DFT results

| Crystal | Symmetry | System | Method | Remark | Result |
|---|---|---|---|---|---|
| IrCo₂ | C2/c | (001) in-plane biaxial strain of -1.5% | GGA-PBE | doubtful | net magnetic moment 1.07 μB per atom |
| PtCoGeSi | Pmc21 | - | GGA-PBE | - | density of states within about 0.2 eV of the Fermi level 0.252 states/eV per atom |